Calculated properties

- zirconium monosulfide (space group I41md, tetragonal): r2SCAN meta-GGA bulk/shear modulus ratio 1.51, longitudinal wave velocity 6.97 km s⁻¹, shear sound velocity 4.14 km s⁻¹, mean sound speed 4.58 km s⁻¹, θ_Debye 521 K, minimum lattice contribution to the thermal conductivity 1.2 W m⁻¹ K⁻¹
- Cs2Gd2Se3S (space group P3m1): r2SCAN+rVV10 principal EFG component Vzz at the S site -0.56 ×10²¹ V/m², ηQ(S) 0.02, absolute value of eQV_zz/h at the sulfur nucleus 0.934 MHz, highest ν_NQR(S) 0.467 MHz
- TiV3Ge2C2 (space group P3m1, trigonal): r2SCAN meta-GGA B0 188 GPa
- RhZn2 (space group I41/amd, tetragonal): r2SCAN meta-GGA density of electronic states at εF 0.35 per eV per atom